Computed values

When trichloro(cyclopentadienyl)hafnium adsorbed on a full inhibitor layer of acetylacetone (enol) (bound by Hacac → C5H7O2* + ½ H2; 2.5 per nm²) on clean (0001) facet of Ru (supercell area of 1.57 nm²) is calculated with transition-state theory on optB88-vdW//r2SCAN+rVV10 (remark: not checked against measurements; with estimated vibrations), the Arrhenius desorption activation energy of the intact molecule at 250 °C is 0.75 eV, the log10 of the molecular desorption rate constant in s⁻¹ at 150 °C is 8.8, the log10 of the molecular desorption rate constant in s⁻¹ at 250 °C is 10.6 and the log10 of the molecular desorption rate constant in s⁻¹ at 350 °C is 11.7. We ran RPBE at r2SCAN's lattice on the S_Si–B_Si complex in Si (charge +1, C3v symmetry, local vibrational mode: the only one, 2-fold degenerate) and found that its harmonic frequency calculated in the 64-atom host supercell with one k-point is 693 1/cm. We ran DFT-PBEsol on Ce-alloyed polar Pca2₁ ZrO₂ with Ce on 9.38% of cation sites (cell and ions relaxed to zero stress, single Zr₂₉Ce₃O₆₄ SQS cell, single-domain state, 1 along the long axis, 3 along P measured from the fluorite phase) (remark: not checked against measurements) and found that its elastic constant C11 is 346 GPa, its elastic constant C22 is 369 GPa, its elastic constant C33 is 360 GPa, its elastic constant C23 is 131 GPa, its elastic constant C13 is 116 GPa and its elastic constant C12 is 143 GPa. We ran optB86b-vdW on monolayer HfSe₂ on monolayer ZrSe₂ (parallel, AbC AbC stacking) (stacking order: bottom → top, anions: uppercase, in-plane lattices: strained to match) (remark: not checked against measurements) and found that its electrostatic potential of the top vacuum region relative to the bottom one is 52.5 mV, its interlayer C-mode frequency (rigid-layer approximation) is 16.9 1/cm and its rigid-layer LBM frequency is 31.0 1/cm. We ran LAK on r2SCAN geometries on a Zn atom (neighbours O at 1.93, 1.95, 1.98 and 2.16 Å; nearest metal Ga at 2.76 Å; 4.8 Å from the defect) at an O vacancy (charge +1; the missing O was bonded to 2 Ga and 2 Zn; nearest metals Ga at 1.8 Å, Zn at 2.2 Å, Zn at 2.4 Å, Ga at 3.0 Å and Zn at 3.1 Å) in amorphous multicomponent oxide with In, Ga and Zn cations in a mole ratio of 1:3:6 (remark: a learned potential made the glass; it may ionize in a larger cell; this form is never the stable one in HSE06) and found that its s-projected atomic spin population (PAW sphere) is 0.007 electrons, its p-projected spin density integrated over the atomic PAW sphere is 0.005 electrons and its atomic d spin population ρ_d within the PAW radius is 0.003 electrons. We ran DFT-PBEsol on wurtzite AlN containing 8.33 at.% lanthanum relative to total cations ((0001)-oriented film at 0% biaxial strain, single Al₄₄La₄N₄₈ special quasirandom structure) (remark: not checked against measurements) and found that its a-axis lattice parameter is 3.187 angstrom and its lattice constant c is 5.077 angstrom. When scission of surface-bound CCHCHCCHCC into surface-bound CCHCHC and CHCC on Mo(110) is calculated with harmonic transition-state theory on r2SCAN+rVV10//rev-vdW-DF2 (remark: the same calculation in rev-vdW-DF2 missed its lab check on barriers), the base-10 logarithm of the forward reaction rate constant in s⁻¹ at 200 °C is 2.4, the base-10 logarithm of the forward reaction rate constant in s⁻¹ at 300 °C is 4.4, the base-10 logarithm of the forward reaction rate constant in s⁻¹ at 400 °C is 5.7 and the log₁₀(k_−1/s⁻¹), reverse step, per site with θ = 1 for each reacting adsorbate, T = 300 °C is 1.4. When a surface Zn atom (bonded to 4 O; 1.2 Å below the adsorbate-free surface's top heavy atom; one of 3 alike) beside reacted SiCl4 (split into Cl3Si (on O) and Cl (on Zn)) on hydroxylated wz-ZnO(0001) (5.6 μ-OH nm⁻²) (adsorbed at an areal density of 0.92/nm²) is calculated with HSE06 ΔSCF on r2SCAN+rVV10 geometries (remark: its lab check passed, but had no case like this; the slab has an unscreened polarization field; the slab's own field lowers the top's lines by roughly 0.2 eV against the substrate's; its calibration, in a metal, may not carry over; other products may be lower), the BE(Zn 2p3/2) relative to E_vac of the surface prior to adsorption (single-line experimental calibration) is 1024.68 eV. When the band of the twist of SiH2 bonded to two Si (mixed with the wag of SiH2 bonded to two Si; rock of SiH3 bonded to Si; one mode per cell) at the reacting site after the step Si2H6(g) → Si2H5* + H* (at the two atoms of one dimer (bare Si and bare Si)) on clean Si0.25Ge0.75(001)-2×1 (simulation cell of 2.5 nm²) is calculated with rev-vdW-DF2 (remark: the product may have lower forms), the ν̃_harm is 650 1/cm. When the reaction [C5H7O2]* + Hf(NEtMe)4 → NEtMe* + [C5H7O2]Hf(NEtMe)3 (Hf(NEtMe)4 = tetrakis(ethylmethylamido)hafnium) at a full inhibitor layer of acetylacetone (enol) (bound by Hacac + NH2* → C5H7O2* + NH3; 3.4 per nm²), less one molecule per cell, on amorphous Si₃N₄ with 4.3 NH₂ and 4.3 NH per 100 Å² of surface (supercell area of 1.16 nm²) is calculated with r2SCAN+rVV10 (remark: not checked against measurements; crowded by its periodic images; from a constrained structure, not a true saddle; its edge-sharing tetrahedra may be unusually reactive; one patch of a glass that a learned potential made; the slab has a lower form), the reaction barrier from the adsorbed state is 3.98 eV. We ran r2SCAN-D4//PBE0-D3(BJ) on the gas-phase reaction PH2(OSiMe3) → PH + SiMe3(OH) (remark: not checked against measurements) and found that its enthalpy of reaction at 298 K is 208.0 kJ/mol. We ran scalar-relativistic Hartree-Fock on an isolated neutral Si–Kr atom pair (b = 0 trajectory on the lowest electronic state found, as a function of relative translational energy) (remark: not checked against measurements) and found that its distance of closest approach at 1000 eV is 0.509 angstrom and its distance of closest approach at 3000 eV is 0.332 angstrom. We ran B2GP-PLYP-D3(BJ)//ωB97X-D3(BJ) on the gas-phase dissociation HfF2(NMe2) → HfF2 + NMe2 (remark: not checked against measurements; the spin-orbit correction may lower a closed shell slightly too much) and found that its bond dissociation energy (BDE) at 0 K is 4.02 eV. We ran ωB97M-V//ωB97X-D3(BJ) on the gas-phase dissociation Ge(OEt)⁺ → Ge + OEt⁺ (rearranged) (remark: not checked against measurements; an atom's spin-orbit lowering may be too small) and found that its reaction energy for dissociation at 0 K is 3.57 eV. When a surface O atom (bonded to H and Zn, and to Al of the adsorbate; 1.5 Å below the adsorbate-free surface's top heavy atom) beside reacted AlEt3 (split into C4H10Al (on O) and C2H5 (on Ga)) on a-InGaZnO₄ (6.9 OH/nm²) (adsorbed at an areal density of 0.86/nm²) is calculated with r2SCAN ΔSCF on r2SCAN+rVV10 geometries (remark: its lab check passed, but had no case like this; one small patch, and a learned potential made the glass; the surface is metastable, as it has a lower form; other products may be lower), the BE(O 1s) relative to E_vac of the surface prior to adsorption (single-line experimental calibration) is 536.73 eV, the oxygen 1s core-electron binding energy shift (ΔCEBE) from the same level in the substrate is 2.18 eV, the O 1s initial-state shift vs. the substrate line is 0.87 eV and the final-state contribution to the O 1s core-level shift relative to the substrate peak is 1.31 eV. When C substituting for O, with F added, near the a-Al₂O₃/a-InGaZnO₄ interface (1.2 Å from interface 1 on the amorphous InGaZnO₄ side) is calculated with DFT-HSE06 (remark: one site in one model; shallow levels aren't counted; a nearby site is lower; a lower state of another sort isn't counted; includes a wider rearrangement of the stack), the Fermi-level-independent charge state in the band gap of amorphous InGaZnO₄ is 3 e. When Sn_La in hexagonal La₂O₃ (charge -1, atom: O with 1 Sn at 2.19 Å and 3 La at 2.39 Å, 2.2 Å from the defect) is calculated with HSE06 ΔSCF on r2SCAN geometries (remark: such values missed their lab check), the O 1s BE shift referenced to the same crystallographic site in the pristine host is 0.07 eV and the O 1s binding energy minus its site-averaged value in the defect-free lattice is 0.20 eV. We ran ωB97M(2)//PBE0-D3(BJ) on the gas-phase reaction HfCl(NMe2)3 → HfCl(NMe2)2 + NMe2 (remark: not checked against measurements) and found that its bond dissociation enthalpy, ΔH_298 is 409.8 kJ/mol. When the reaction Si-CH3 + HCl → Si-Cl + CH4 of one molecule with one Si-CH3 bond in hydrogenated amorphous SiCN with 39 atomic percent hydrogen (simulated as Si₃₆N₂₂C₂₈H₅₄) (for cleavage of one typical 1.87 Å bond between the attacked Si center with 1 H and 3 C ligands and a leaving C connected to 3 H and 1 Si at 105, 113 and 114 degrees to that bond) is calculated with PBE0-D3(BJ) on r2SCAN+rVV10 geometries (remark: not checked against measurements; the glass is a bond-switching model), the initial-state energy (molecule next to the bond) referenced to the free gas and the bare glass is -0.61 eV. We ran PBE0-D3(BJ)//ωB97X-D3(BJ) on the dissociation of an isolated AlF₃(C₂H₄) molecule into AlF₂(C₂H₄) and F⁻ upon capture of a free electron (remark: not checked against measurements) and found that its thermodynamic energy threshold E_thr at 0 K is 2.70 eV. We ran DFT-HSE06 on Li on C's site in 4H-SiC (P63mc) (4H polytype, quasi-cubic (k) C site, charge +3, Li relaxed off the site, like an interstitial beside a vacancy) (remark: from a small supercell, whose images affect the defect strongly) and found that its closest Li···C contact distance among C atoms adjacent to Li or to its site before relaxation is 1.92 angstrom, its k_stretch(Li–C) for the C closest to Li among those adjacent to it or to its initial site is 5.1 eV/Å², its d(Li–C) for the 2nd–3rd closest C neighboring Li or its starting site is 1.95 angstrom, its Li–C stretching force constant for the 2nd to 3rd nearest C atoms among the neighbors of Li and of its initial site is 4.4 eV/Å², its distance r(Li–Si) to the 2 nearest Si atoms adjacent to Li or to its site before relaxation is 2.29 angstrom and its Li–Si bond-stretching force constant k (2 closest Si among the neighbours of Li and of its original site) is 4.9 eV/Å². We ran ωB97M-V//ωB97X-D3(BJ) on H⁻ formation from gas-phase Ru(O)H₂⁻ by neutral loss of Ru(O)H (remark: not checked against measurements) and found that its reaction energy for dissociation at 0 K is 3.74 eV. When cubic In₂O₃ (space group Ia-3) in which Si replaces 3.12% of the In atoms (9.5×10²⁰ cm⁻³) (dopants: neutral and periodic, site neighbors: 6 O, lattice: undoped r2SCAN, site symmetry: -3, SOC: off) is calculated with HSE06 on r2SCAN geometries (remark: this method missed its lab check; another form is close in energy, and other methods may prefer it), the calculated change in the gap between the host-like VBM and CBM on doping is -0.184 eV. When an O atom (neighbours Zn at 1.97 Å (which has 4 O), Zn at 2.00 Å (5 O), Ga at 2.03 Å (5 O), In at 2.35 Å (4 O); 3.25 Å from the defect) at an O vacancy holding one H (charge 0; as H on metal; the missing O was bonded to 1 In, 1 Ga and 1 Zn; nearest metals Ga at 1.7 Å, In at 1.8 Å, Zn at 2.1 Å, Ga at 3.5 Å and Zn at 3.6 Å) in amorphous multicomponent oxide with In, Ga and Zn cations in a mole ratio of 1:4:1 is calculated with DFT-r2SCAN (remark: not checked against measurements; a learned potential made the glass; it may ionize in a larger cell; this form is never the stable one in HSE06), the oxygen-17 isotropic hyperfine coupling (HFC) is -62.9 MHz, the smallest-magnitude principal value of the ¹⁷O hyperfine tensor is -53.4 MHz, the ¹⁷O HFC tensor principal value of intermediate magnitude is -53.5 MHz and the ¹⁷O hyperfine principal value (largest in magnitude) is -81.8 MHz. When the complex of an interstitial B atom and a substitutional S_Cu defect in Cu (Fm3̄m) (108-atom host supercell, defects separated by 1.83 Å, no host atom adjacent to both, 4 copper atoms next to the boron) is calculated with RPBE on rescaled r2SCAN geometries (remark: not checked against measurements; the lone B has another site of nearly the same energy), the E_bind (> 0 attractive, < 0 repulsive) is 0.458 eV. We ran ωB97X-D3(BJ) on the transition structure for Ru(CH₃O)(OH)F₄ formation by gas-phase addition of CH₃OH to RuOF₄ (S = 0 pathway) (remark: spin-contaminated) and found that its distance between the H and O atoms of the bond being broken is 1.31 angstrom, its Mayer bond index of the breaking H···O bond is 0.34, its forming Ru–O bond length is 1.99 angstrom, its MBO(Ru···O) for the bond being formed is 0.78, its forming H–O bond length is 1.16 angstrom and its MBO(H···O) for the bond being formed is 0.56. When an N atom (bonded to H and 2 C, and to Rh of the surface) of intact adsorbed HNMe2 on uncovered (111) face of rhodium (adsorbed at an areal density of 1.01/nm²) is calculated with r2SCAN ΔSCF on r2SCAN+rVV10 geometries (remark: not checked against measurements), the core-level N 1s binding-energy shift (relative to N bonded to H and 2 C in gaseous HNMe2, after adding the adsorbate-free surface's work function) is 0.19 eV, the initial-state part of the N 1s shift (relative to N bonded to H and 2 C in gaseous HNMe2, after adding the adsorbate-free surface's work function) is 3.31 eV and the final-state (screening) part of the N 1s shift (relative to N bonded to H and 2 C in gaseous HNMe2, after adding the adsorbate-free surface's work function) is -3.12 eV. When Ta (Im-3m) (in tension along [110], other stresses relaxed) is calculated with RPBE (remark: past the first instability in r2SCAN), the true stress at 10% elongation is 13.0 GPa, the true stress at 12.5% elongation is 16.5 GPa, the true stress at 15% elongation is 20.3 GPa, the true stress at 17.5% elongation is 23.4 GPa, the true stress at 20% elongation is 25.9 GPa and the true stress at 22.5% elongation is 27.7 GPa. We ran HSE06 on r2SCAN geometries on an O atom (bonded to 2 In and 1 Ga; 3.46 Å from the defect) at an O vacancy (charge 0; the missing O was bonded to 1 In, 1 Ga and 2 Zn; nearest metals Ga at 1.7 Å, In at 1.9 Å, Zn at 2.4 Å, Zn at 2.9 Å and Zn at 2.9 Å) in amorphous multicomponent oxide with In, Ga and Zn cations in a mole ratio of 3:1:2 (remark: such values missed their lab check; a learned potential made the glass; includes a lasting rearrangement of the glass) and found that its NQCC C_Q for ¹⁷O is 4.74 MHz. We ran HSE06 on r2SCAN+rVV10 geometries on Ce-alloyed polar Pca2₁ Hf₀.₅Zr₀.₅O₂ with Ce on 6.25% of cation sites (Hf₁₅Zr₁₅Ce₂O₆₄ SQS (one configuration), (111) film strained biaxially by +1%, collective polarization reversal, o-t-o path) (remark: not checked against measurements) and found that its barrier height for polarization switching is 45.3 meV per formula unit. We ran r2SCAN-D4//ωB97X-D3(BJ) on the gas-phase dissociative ionization e⁻ + ZrCl3(dmp) → ZrCl2(dmp) + Cl⁺ + 2 e⁻ (dmp: 3-dimethylaminopropyl) (remark: not checked against measurements) and found that its thermodynamic energy threshold E_thr at 0 K is 17.97 eV. We ran ωB97M(2) with measured sublimation enthalpies and rev-vdW-DF2's formation energy of the solid on the reaction Ti(C6H6)2(g) + 1/2 [Al(N(CH3)2)3]2(g) + 33/2 H2(g) → TiAl(s) + 3 CH3NCH2(g) + 12 CH4(g) (remark: the same calculation in ωB97M-V missed its lab check) and found that its 298 K reaction enthalpy is -7.18 eV.